Simulation summary

Q: What does a mean-field microkinetic model on optB88-vdW//rev-vdW-DF2 (worse than guessing on published processes) give for thermal ALD cycle WF6/purge/NH3/purge/H2/purge for W growth on W(110) (doses: 10 Pa for 2 s then 100 Pa for 10 s then 100 Pa for 10 s, with 5 s purges) (remark: this model missed its lab check; saturation is unsure, as dense layers rebuild the surface)?
A: The low-temperature edge of the ALD window for temperatures scanned from 50 to 400 °C is 250 °C and the upper temperature limit of the ALD window (scanned from 50 to 400 °C) is 400 °C.

Q: What does DD-RSH-CAM give for sulfur-site carbon in Zn4SeS3 (No. 215) (chemically ordered alloy)?
A: The zero-phonon line for electron capture in charge state 0 is 2.22 eV, the E_rel (e⁻ capture at q = 0) is 0.68 eV, the average phonon energy for electron capture in charge state 0 is 23 meV, the lower bound to the Huang-Rhys S factor for electron capture at a centre in charge state 0 is 29.0, the classical ΔE_b for nonradiative electron capture at charge 0 is 0.88 eV and the PL peak position for radiative electron capture by the 0 charge state is 1.54 eV.

Task: estimate the r²SCAN molecular dynamics result for the recoil ejection of AlH from the surface of initially clean Al(111) with 1.2 H atoms added per nm² (kick along the outward normal to the group AlH as a whole, which has 9 Al-Al and 2 H-Al bonds to the surface and whose Al lies 0.86 Å below the highest atom, 0.83 nm² cell at 0 K, one trajectory after a recoil of 4.734 eV, the departing fragment being the kicked atoms with any ligands that hung on them, less any that have broken away).
Answer: sphere-projected magnetic moment of the leaving fragment at 80.79 fs 0.00 μB, sphere-projected magnetic moment of the leaving fragment at 99.16 fs 0.08 μB and sphere-projected magnetic moment of the leaving fragment at 122.45 fs 0.11 μB

Task: estimate the rev-vdW-DF2 result for an ordered monolayer of the amine C6H7N (R-NH2 → RNH2*, R = phenyl) on pristine (110) face of RuAl (Γ = 3.99 molecules nm⁻², 2/cell) (remark: this kind of calculation missed its lab check; r2SCAN+rVV10's magnetism here may be an artefact; such changes were mostly too negative).
Answer: coating-induced work function change -1.93 eV

Q: What does HSE06 give for an oxygen-vacancy complex in carbon (No. 227) (charge +1, spin 1/2, about Cs symmetry, nucleus: C with 4 C at 1.54 to 1.56 Å, 2.43 Å from the atom with the most spin, mean of 2 alike) (remark: may be spin-contaminated)?
A: The ¹³C hyperfine A-tensor eigenvalue closest to zero is 23.9 MHz, the principal ¹³C hyperfine coupling constant of intermediate magnitude is 24.1 MHz, the A(¹³C) principal value (largest in magnitude) is 37.6 MHz and the core-polarization contribution to the ¹³C isotropic hyperfine coupling constant is -4.25 MHz.

Q: What does r2SCAN give for aluminum-site gold in zincblende aluminium phosphide (No. 216) (remark: the spin is unsure; this charge state isn't settled)?
A: The local magnetic moment on the Au atom in charge state +1, within its PAW sphere is 0.18 μB.

Q: What does PBEsol ΔSCF on r²SCAN+rVV10 geometries give for a C atom (bonded to N and 3 C; one of 2 alike) of intact adsorbed W(NtBu)2(NMe2)2 on bare Ir(111) (coverage 0.63 per nm²) (remark: not checked against measurements; a charge-transfer final state, so the main line may lie higher)?
A: The core-level C 1s binding-energy shift (relative to C bonded to N and 3 C in gaseous W(NtBu)2(NMe2)2, after adding the adsorbate-free surface's work function) is 0.76 eV.

Task: estimate the r2SCAN result for niobium trialuminide (No. 139) (D0_22, constant P = 8 GPa, tension ∥ [001], other stress components relaxed, stress and strain relative to the hydrostatically compressed cell) (remark: past the first instability in r2SCAN).
Answer: lowest phonon frequency at 20% tensile strain (small-supercell wavevectors, translational modes excluded, negative if imaginary) -2.20 THz and lowest phonon frequency at 22.5% tensile strain (small-supercell wavevectors, translational modes excluded, negative if imaginary) -3.19 THz

Task: estimate the harmonic transition-state theory on optB88-vdW//rev-vdW-DF2 result for the dissociation of adsorbed N2H4 into adsorbed NH2NH and H on Ru(10-15) with 1.8 preadsorbed Cp ligands per nm² (surface cell area 1.69 nm²) (remark: the same calculation in rev-vdW-DF2 missed its lab check on clean surfaces' barriers; any barrier to entering the layer is left out).
Answer: log10 of the reactive uptake coefficient at 300 °C, excluding site blocking by the layer 0.0

Task: estimate the r²SCAN+rVV10 result for the band of the rock of CH3 bonded to N (mixed with the bend of OH bonded to two Al; antisymmetric N-C stretch of CH3 bonded to N; the 2nd highest in wavenumber of 3 such; 2 modes per cell) at the reacting site after the step O-H* + SiMe2(NMe2)2 → O-SiMe2(NMe2)* + HNMe2 on α-Al2O3(0001) (hydroxylated, bridging OH: 15.3 nm⁻²) (cell area 1.4 nm²) (remark: such values missed their lab check in r2SCAN+rVV10; the product may have lower forms).
Answer: intensity-weighted band center in the harmonic approximation 1174 cm-1 and vibrational wavenumber in the harmonic approximation with hydrogen exchanged for deuterium 908 cm-1

Q: What does r2SCAN give for a Ga atom (bonded to 4 O at 1.78 to 1.85 Å) in amorphous GaZnO_x (Ga/Zn = 5/1) (quenched sample no. 4, free of defects) (remark: such values missed their lab check; a learned potential made the glass)?
A: The C_Q (e²qQ/h) of ⁷¹Ga is -13.0 MHz and the quadrupolar asymmetry parameter η_Q is 0.74.

Task: estimate the PBEsol ΔSCF on r²SCAN geometries result for a Ti atom (bonded to 1 O at 2.05 Å and 5 N at 2.08 to 2.15 Å; bonded to the added O; 4.2 Å into the electrode from the electrode's other outer plane) at interstitial O (2.4 Å into the electrode from the electrode's outer plane) in a stack of stack of ZrO2 (monoclinic, (010) orientation) between TiN(001) electrodes with its oxygen content raised by 5.5 atoms/nm² (remark: atoms' shifts narrowly missed their lab check; one small model of the interface; includes a wider rearrangement of the stack; atoms move off their sites).
Answer: Fermi-level-referenced Ti 2p3/2 binding energy (calibrated with one measured line) 455.56 eV, E_B(Ti 2p) − mean E_B(Ti 2p, defect-free electrode interior) 0.08 eV, ΔE_init(Ti 2p) relative to the mean binding energy inside the electrode of the defect-free cell 0.10 eV and ΔE_B(Ti 2p), final-state component, with zero at the mean line inside the electrode of the defect-free stack -0.02 eV

Task: estimate the r²SCAN on HSE06 geometries result for a defect pair of a gold substitutional and a chromium interstitial in silicon (charge +1, spin 1, about C3v symmetry, nucleus: Si with 4 Si at 2.36 Å, 6.1 Å from the atom with the most spin, mean of 6 alike) (remark: may be spin-contaminated).
Answer: local spin population from Voronoi analysis -0.024 electrons

Q: What does PBE0-D3(BJ)/SMD//B3LYP-D4 give for F⁻ attack on a SiH2(GeH3)-OH cluster representing SiGe with Si–O bond rupture in aqueous medium (3 additional explicit water molecules, 1 M etchant, associative mechanism) (remark: this method missed its lab check; the change with temperature is unreliable; rough, as its top isn't a saddle)?
A: The log₁₀(k_TST/s⁻¹) per bond (80 °C, [etchant] = 1 M) is -0.7.

Task: estimate the HISS result for F on O's site next to Hf on Si's site in alpha-quartz SiO2 (P3221) (net spin 0 μB at charge +1 and 1 μB at charge 0, in a metastable form at charge +1) (remark: it has rearranged away from the named sites; one charge is never the lowest (negative U)).
Answer: ΔQ (+1/0) 6.72 amu^½ Å and largest single-atom relaxation between charge states +1 and 0 0.81 Å

Task: estimate the HSE06 result for As on N's site next to Mg on Ga's site in wurtzite GaN (P63mc) (charge 0, spin 1/2, about C3v symmetry, nucleus: N with 4 Ga at 1.94 to 1.96 Å, 3.32 Å from the atom with the most spin, mean of 3 alike).
Answer: net p-electron spin within the atom's projector augmented-wave sphere 0.032 electrons

Q: What does PBEsol on r²SCAN+rVV10 geometries give for an unsupported 6-cation-layer ZrO2 (-111) slab cleaved from the monoclinic P21/c phase (with 2 H2O taken up on each face, doped with 1 Ge for Zr per 44 Å² cell, dopants in the outermost cation layer) (remark: the same calculation in r2SCAN+rVV10 missed its lab check)?
A: The E_seg(Ge) vs. slab center, negative means segregation is favored is -0.550 eV per Ge.

Task: estimate the PBEsol result for the (010) 180° domain wall in orthorhombic Pca21 HfO2 (wall of local Pbca symmetry, tetragonal pattern inverted, polar layers in registry, transverse strain 0% (a) and -3% (b)) (remark: not checked against measurements).
Answer: E_m of the whole wall for one step, with O retained in its cation tetrahedron 595.5 mJ/m² and change in polarization across the wall, with oxygen staying in its cation tetrahedron 119.1 μC/cm²

Task: estimate the ωB97M-V/SMD//B3LYP-D4 result for the aqueous cleavage of the Ti-O bond of Ti(OH)3-OTi(OH)3 (a cluster model of TiO2) by HF with H3O⁺ (3 further explicit waters, etchant at 1 mol/L, its parts already together, a path on which the metal first binds the new group) (remark: this method missed its lab check; includes the metal's uptake of water; the metal may hold too few waters; forms with a further bridge, which can be much lower, were left out).
Answer: electronic complexation energy (reactant complex minus separated reactants) -135.7 kJ mol⁻¹ and E_el(intermediate) − E_el(separated reactants) with the bond intact and a new non-H2O ligand on the metal -177.2 kJ mol⁻¹

Q: What does HSE06 give for a regular Hf atom (as a self-trapping site) near the interface of HfO2/nitrided SiO2 on Si(001) (3.3 Å into the amorphous HfO2 from interface 3, the second interface of SiO2 with HfO2, at a site bonded to 5 O) (remark: one site in one model)?
A: The net magnetic moment (spin only) in charge state 0 is 0.00 μB.

Q: What does G0W0@ωB97X-D3(BJ)//ωB97X-D3(BJ) give for gaseous IrCl2(OH) (name: dichloro(hydroxo)iridium) (remark: not checked against measurements; a ground state's spin is unsure)?
A: The binding energy of occupied level 7 counted down from the HOMO, degenerate levels counted once is 13.3 eV, the binding energy of occupied level 8 counted down from the HOMO, degenerate levels counted once is 14.5 eV, the binding energy of occupied level 9 counted down from the HOMO, degenerate levels counted once is 14.9 eV, the binding energy of occupied level 10 counted down from the HOMO, degenerate levels counted once is 15.1 eV, the binding energy of occupied level 11 counted down from the HOMO, degenerate levels counted once is 18.6 eV and the binding energy of occupied level 12 counted down from the HOMO, degenerate levels counted once is 25.3 eV.

Task: estimate the PBEsol ΔSCF on r²SCAN+rVV10 geometries result for a C atom (in C2H5S; bonded to 3 H and C) of reacted EtSH (split into C2H5S (on Si) and H (on C)) on clean 4H-SiC (11-20) (θ = 0.93 nm⁻²) (remark: its lab check passed, but had no case like this; other products may be lower).
Answer: C 1s BE (vs. E_vac of the adsorbate-free surface, one-point calibration to experiment) 289.85 eV and XPS chemical shift of C 1s from the substrate component 1.75 eV

Task: estimate the PBEsol on r²SCAN geometries result for Fe on Hf's site in HfC (Fm-3m) (rich limits set by the pure elements or spontaneous vacancies, ignoring other compounds) (remark: not checked against measurements).
Answer: solution energy of Fe under Hf-rich conditions, relative to bulk Fe 4.15 eV and solution energy of Fe under C-rich conditions, relative to bulk Fe 2.93 eV

Task: estimate the CCSD(T)//ωB97X-D3(BJ) result for the gas-phase protolysis SiF(CH3)2(N(CH3)2) + HF → SiF2(CH3)(N(CH3)2) + CH4 (remark: the same calculation in ωB97M-V missed its lab check on activation energies).
Answer: H(TS) − H(separated reactants) at 298 K on the singlet (S = 0) surface 130.7 kJ mol⁻¹

Task: estimate the PBEsol on HSE06 geometries result for a defect pair of oxygen-site carbon and gallium-site magnesium in monoclinic gallium(III) oxide (charge 0, spin 1/2, on the O site with 3 Ga at a mean 1.91 Å and the Ga site with 6 O at a mean 2.00 Å, about C1 symmetry, nucleus: C with 1 O at 1.42 Å and 2 Ga at 1.93 to 2.02 Å, part of the defect and with the most spin).
Answer: ¹³C isotropic hyperfine parameter a_iso 72.3 MHz, anisotropic ¹³C HFC A_aniso (A∥ = A_iso + 2A_aniso) 60.5 MHz and local spin population from Voronoi analysis 0.651 electrons

Q: What does LAK on r²SCAN geometries give for a Zn atom (bonded to 4 O; to 5 O without the defect; 2.38 Å from the defect) at interstitial H (charge -1; as a hydroxyl; nearest metals Zn at 2.3 Å, Zn at 2.4 Å, Ga at 2.6 Å, Zn at 2.8 Å and Ga at 3.1 Å) in amorphous oxide with a metal composition of In:Ga:Zn = 1:2:1 (remark: such values missed their lab check; a learned potential made the glass; metals trap two of the electrons, and in HSE06 such forms are almost never as stable as charge +1; the sign means little, as η is near 1)?
A: The ⁶⁷Zn quadrupole coupling constant (C_Q) is -17.6 MHz.

Task: estimate the HSE06 result for a missing C atom near the SiO2/4H-SiC(1-100) interface (4-fold Si-coordinated site in 4H-SiC, 2.0 Å away from interface 1) (remark: one site in one model; the defect moves or rebonds away from this site).
Answer: net magnetic moment (spin only) in charge state +1 1 μB, shortest distance between Si atoms on opposite sides of the vacancy, charge state +1 3.10 Å and maximum Hirshfeld spin moment on a single atom (Si), charge state +1 0.48 μB

Q: What does RPBE on r²SCAN geometries give for a potassium substitutional in niobium metal (No. 229) (remark: not checked against measurements)?
A: The dissolution energy of K, referenced to bulk K is 5.50 eV.

Q: What does ωB97M-V/SMD//B3LYP-D4 give for acidic Al–Sb hydrolysis (cluster: Al(OH)2(H2O)-SbH2, model for: AlSb, etchant: aq. H3O⁺) (1 M etchant, +3 explicit H2O, hydrolytic cleavage) (remark: this method missed its lab check; the metal has fewer neighbors than in many solids, so may react far more easily than its film; the metal may hold too few waters; ωB97M-V's barriers on metals are below measured ones)?
A: The gas-phase electronic component of the free-energy barrier at 25 °C is 90.4 kJ mol⁻¹, the continuum solvation component of the Gibbs free energy barrier at 25 °C is -72.3 kJ mol⁻¹, the zero-point vibrational energy (ZPVE) contribution to the Gibbs energy of activation at 25 °C is 2.8 kJ mol⁻¹, the thermal enthalpy contribution to the Gibbs free energy of activation at 25 °C is -1.6 kJ mol⁻¹ and the -TΔS term in the Gibbs free energy barrier at 25 °C is 4.2 kJ mol⁻¹.

Task: estimate the ωB97M-V//ωB97X-D3(BJ) result for the oxygen-transfer redox reaction Pt(CH2CHCH2)2(g) + N2O(g) → PtO(CH2CHCH2)2(g) + N2(g).
Answer: Eckart tunnelling factor κ at 100 °C for the highest TS 1.3, Eckart tunnelling factor κ at 200 °C for the highest TS 1.2, Eckart tunnelling factor κ at 300 °C for the highest TS 1.1 and Eckart tunnelling factor κ at 400 °C for the highest TS 1.1

Task: estimate the HSE06 result for B on Si's site next to Mg on Si's site in β-Si3N4 (P63/m) (charge 0, spin 1/2, about C1 symmetry, nucleus: B with 3 N at 1.48 to 1.50 Å, part of the defect, 2.75 Å from the atom with the most spin) (remark: in a test radical the isotropic part was over 25% off the all-electron value).
Answer: isotropic component of the boron-11 hyperfine interaction 0.04 MHz and axial part b of the boron-11 hyperfine tensor (where A∥ = a + 2b) 0.82 MHz

Q: What does PBEsol on HSE06 geometries give for a defect pair of lanthanum-site zirconium and a vacant oxygen site in hexagonal lanthana (charge +2, spin 1/2, on the O site with 4 La at a mean 2.39 Å, about C3v symmetry, nucleus: O with 1 Zr at 2.14 Å and 3 La at 2.40 to 2.49 Å, 2.4 Å from the atom with the most spin, mean of 3 alike)?
A: The a_iso(¹⁷O) is -3.29 MHz, the anisotropic ¹⁷O hyperfine coupling constant b (A∥ = a + 2b) is -0.86 MHz, the ¹⁷O quadrupolar coupling constant C_Q is -0.68 MHz and the local spin population from Voronoi analysis is 0.038 electrons.